Simulation summary

theta-Al2O3, Hf_Al center, charge 0, spin 1/2, on the Al site with 6 O at a mean 1.93 Å, about Cs symmetry, nucleus: O with 3 Al at 1.78 to 1.84 Å, 3.15 Å from the atom with the most spin
functional: PBEsol on HSE06 geometries
isotropic ¹⁷O hyperfine constant A_iso: -104 MHz
¹⁷O anisotropic HFCC A_aniso (A∥ = A_iso + 2A_aniso): -8.45 MHz
¹⁷O quadrupolar coupling constant CQ: 3.20 MHz
Voronoi spin population of the atom: 0.077 electrons

o-HfO2 (#29), La_Hf-H_i associate, charge -1, spin 1/2, about C1 symmetry, nucleus: O with 4 Hf at 2.10 to 2.29 Å and 1 H at 2.22 Å, 2.22 Å from the atom with the most spin
functional: HSE
remark: this charge is never the stable one; the electron may be partly the host's own
isotropic ¹⁷O hyperfine constant A_iso: -32.7 MHz
¹⁷O anisotropic HFCC A_aniso (A∥ = A_iso + 2A_aniso): -7.74 MHz
¹⁷O quadrupolar coupling constant CQ: -1.37 MHz
EFG asymmetry (Vxx − Vyy)/Vzz: 0.31
Voronoi spin population of the atom: 0.047 electrons
net s-electron spin within the atom's projector augmented-wave sphere: 0.004 electrons

HfZrO4 (Pc), Y on Zr's site, polar orthorhombic phase, Hf and Zr in alternate (001) planes, charge 0, spin 1/2, about C1 symmetry, nucleus: O with 2 Hf at 2.11 to 2.16 Å, 1 Y at 2.38 Å and 1 O at 2.39 Å, with the most spin
functional: DD-PBE0 on HSE06 geometries
remark: a lower, rearranged state exists
isotropic ¹⁷O hyperfine constant A_iso: -44.2 MHz
¹⁷O anisotropic HFCC A_aniso (A∥ = A_iso + 2A_aniso): -98.2 MHz
¹⁷O quadrupolar coupling constant CQ: -10.7 MHz
Voronoi spin population of the atom: 0.632 electrons

monoclinic ZrO2 (#14), Y_Zr-H_i associate, charge -1, spin 1/2, about C1 symmetry, nucleus: O with 4 Zr at 2.15 to 2.29 Å, 2.15 Å from the atom with the most spin
functional: PBEsol on HSE06 geometries
remark: this charge is never the stable one
isotropic ¹⁷O hyperfine constant A_iso: 1.84 MHz
¹⁷O anisotropic HFCC A_aniso (A∥ = A_iso + 2A_aniso): -5.51 MHz
¹⁷O quadrupolar coupling constant CQ: -0.36 MHz
Voronoi spin population of the atom: 0.066 electrons

β-Ga2O3 (#12), Fe_Ga-Mg_Ga associate, charge +1, spin 3/2, on the Ga site with 6 O at a mean 2.00 Å and the Ga site with 6 O at a mean 2.00 Å, about C1 symmetry, nucleus: O with 1 Fe at 1.86 Å and 2 Ga at 1.89 to 1.91 Å, 1.86 Å from the atom with the most spin
functional: PBEsol on HSE06 geometries
remark: the ground state is unsure
isotropic ¹⁷O hyperfine constant A_iso: -4.35 MHz
¹⁷O anisotropic HFCC A_aniso (A∥ = A_iso + 2A_aniso): -5.84 MHz
¹⁷O quadrupolar coupling constant CQ: 6.02 MHz
Voronoi spin population of the atom: 0.107 electrons

α-quartz GeO2, N_O-H_i associate, charge +1, spin 1/2, about C1 symmetry, nucleus: O with 2 Ge at 1.73 to 1.75 Å, 2.77 Å from the atom with the most spin
functional: HSE
isotropic ¹⁷O hyperfine constant A_iso: -5.00 MHz
¹⁷O anisotropic HFCC A_aniso (A∥ = A_iso + 2A_aniso): -4.68 MHz
¹⁷O quadrupolar coupling constant CQ: -7.48 MHz
EFG asymmetry (Vxx − Vyy)/Vzz: 0.50
Voronoi spin population of the atom: 0.023 electrons
net s-electron spin within the atom's projector augmented-wave sphere: 0.001 electrons

c-In2O3, N_O center, charge +2, spin 1/2, about C1 symmetry, nucleus: O with 4 In at 2.16 to 2.23 Å, 2.71 Å from the atom with the most spin
functional: PBEsol on HSE06 geometries
isotropic ¹⁷O hyperfine constant A_iso: -13.3 MHz
¹⁷O anisotropic HFCC A_aniso (A∥ = A_iso + 2A_aniso): -9.48 MHz
¹⁷O quadrupolar coupling constant CQ: 1.54 MHz
Voronoi spin population of the atom: 0.058 electrons

alpha-quartz SiO2 (#154), Hf_Si-Zr_Si associate, charge -1, spin 1/2, about C1 symmetry, nucleus: O with 1 Si at 1.59 Å and 1 Hf at 1.95 Å, 4.65 Å from the atom with the most spin
functional: HSE
remark: a lower, rearranged state exists
isotropic ¹⁷O hyperfine constant A_iso: -20.3 MHz
¹⁷O anisotropic HFCC A_aniso (A∥ = A_iso + 2A_aniso): -2.81 MHz
¹⁷O quadrupolar coupling constant CQ: -2.82 MHz
EFG asymmetry (Vxx − Vyy)/Vzz: 0.18
Voronoi spin population of the atom: 0.018 electrons
net s-electron spin within the atom's projector augmented-wave sphere: 0.002 electrons

cubic Y2O3, F_O-Hf_Y associate, charge -1, spin 1/2, on the Y site with 6 O at a mean 2.28 Å, about C1 symmetry, nucleus: O with 4 Y at 2.22 to 2.30 Å, 4.07 Å from the atom with the most spin
functional: PBEsol on HSE06 geometries
isotropic ¹⁷O hyperfine constant A_iso: -14.4 MHz
¹⁷O anisotropic HFCC A_aniso (A∥ = A_iso + 2A_aniso): -3.25 MHz
¹⁷O quadrupolar coupling constant CQ: 0.93 MHz
Voronoi spin population of the atom: 0.064 electrons

ZnO, Te_O center, charge +1, spin 1/2, about C1 symmetry, nucleus: O with 4 Zn at 1.95 to 1.99 Å, 3.42 Å from the atom with the most spin
functional: PBEsol on HSE06 geometries
isotropic ¹⁷O hyperfine constant A_iso: -8.69 MHz
¹⁷O anisotropic HFCC A_aniso (A∥ = A_iso + 2A_aniso): -6.05 MHz
¹⁷O quadrupolar coupling constant CQ: -1.06 MHz
Voronoi spin population of the atom: 0.039 electrons

hafnon (HfSiO4), P_Si-P_Si associate, charge +1, spin 1/2, about C1 symmetry, nucleus: O with 1 P at 1.61 Å and 2 Hf at 2.23 to 2.28 Å, 1.61 Å from the atom with the most spin
functional: PBEsol on HSE06 geometries
remark: this charge is never the stable one
isotropic ¹⁷O hyperfine constant A_iso: -17.7 MHz
¹⁷O anisotropic HFCC A_aniso (A∥ = A_iso + 2A_aniso): -3.90 MHz
¹⁷O quadrupolar coupling constant CQ: -5.49 MHz
Voronoi spin population of the atom: 0.026 electrons